- Mg2Zn5Te7 in I-4m2: HSE06 calculated direct band gap 2.39 eV
- CrVO4 in I41md: r2SCAN+U calculated direct band gap 0.60 eV